We ran PBE on an InGa5As6(010) slab (space group Cm) (thickness t = 18.6 Å) and found that its surface formation energy is 0.55 J/m2.

We ran PBEsol on a GeCSi6(010) slab (space group Cm) (thickness t = 7.3 Å) and found that its surface formation energy is 1.26 J/m2.

We ran PBE on a Ni3Sn(100) slab (space group Pmmn) (thickness t = 6.4 Å) and found that its surface formation energy is 1.39 J/m2.

When a Sc5AlN6(100) slab (space group C2/m) (thickness t = 6.6 Å) is calculated with PET-MAD-S 1.6 (machine-learned potential), the surface formation energy is 1.33 J/m2.

When a Ga2CO(11-20) slab (space group R3m) (thickness t = 6.6 Å) is calculated with r2SCAN, the surface formation energy is 1.29 J/m2.

When the (100) surface of CoPtSi2 (space group Pmn21) (10.3 Å film) is calculated with MACE-MPA-0 (machine-learned potential), the surface formation energy is 1.88 J/m2.

We ran PBE on a rhombohedral germanium telluride(11-20) slab (thickness t = 8.3 Å) (remark: doubtful: it includes the strain energy of another functional's geometry) and found that its surface formation energy is 0.24 J/m2.

When a NiTi2(111) slab (space group Fm-3m) (thickness t = 16.7 Å) is calculated with PBE (remark: doubtful: it includes the strain energy of another functional's geometry), the surface formation energy is 1.53 J/m2.

We ran LDA on a Sc2S2Se(100) slab (space group I-4m2) (thickness t = 11.3 Å) and found that its surface formation energy is 0.60 J/m2.

When the (11-20) surface of MgZnSe2 (space group R3m) (6.1 Å film) is calculated with r2SCAN (remark: doubtful: it includes the strain energy of another functional's geometry), the surface formation energy is 0.49 J/m2.

We ran PBE on an ε-cobalt monosilicide(001) slab (thickness t = 4.4 Å) (remark: doubtful: it includes the strain energy of another functional's geometry) and found that its surface formation energy is 2.05 J/m2.

We ran SevenNet-0 (machine-learned potential) on a Hf2TiN3(110) slab (space group I4/mmm) (thickness t = 4.5 Å) and found that its surface formation energy is 1.34 J/m2.

When a HfCoNiSi2(100) slab (space group I-4m2) (thickness t = 7.5 Å) is calculated with PBE, the surface formation energy is 2.30 J/m2.

When a diyttrium carbide electride(11-20) slab (thickness t = 9.0 Å) is calculated with r2SCAN (remark: doubtful: it includes the strain energy of another functional's geometry), the surface formation energy is 1.44 J/m2.

We ran PBEsol+D3 on a chalcopyrite copper gallium sulfide(110) slab (thickness t = 3.8 Å) (remark: doubtful: it includes the strain energy of another functional's geometry) and found that its surface formation energy is 0.76 J/m2.

When a SbBN2(11-20) slab (space group R3m) (thickness t = 7.2 Å) is calculated with PBE+D3 (remark: doubtful: it includes the strain energy of another functional's geometry), the surface formation energy is -1.73 J/m2.

When a KNbS2(11-20) slab (space group P63/mmc) (thickness t = 8.5 Å) is calculated with MACE-MPA-0 (machine-learned potential), the surface formation energy is 0.69 J/m2.

When the (110) surface of Cd2SSe (space group P4/mmm) (5.5 Å film) is calculated with r2SCAN+rVV10 (remark: doubtful: it includes the strain energy of another functional's geometry), the surface formation energy is 0.43 J/m2.

When a Na2AgIn3S6(010) slab (space group C2/m) (thickness t = 11.3 Å) is calculated with r2SCAN, the surface formation energy is 0.55 J/m2.

We ran PBEsol on the (10-10) surface of Rb2SnF6 (space group P-3m1) (5.4 Å film) (remark: doubtful: it includes the strain energy of another functional's geometry) and found that its surface formation energy is 0.26 J/m2.

When an AlBNP(11-20) slab (space group P3m1) (thickness t = 11.1 Å) is calculated with PBE, the surface formation energy is 1.22 J/m2.

We ran PBE on a Ni2Cu3(10-11) slab (space group R-3m) (thickness t = 8.6 Å) (remark: doubtful: it includes the strain energy of another functional's geometry) and found that its surface formation energy is 1.87 J/m2.

When a MnP-type chromium phosphide(010) slab (thickness t = 4.5 Å) is calculated with PBE (remark: doubtful: it includes the strain energy of another functional's geometry), the surface formation energy is 2.06 J/m2.

We ran PET-OMat-S (machine-learned potential) on an InAlS3(11-20) slab (space group R3c) (thickness t = 6.4 Å) and found that its surface formation energy is 0.36 J/m2.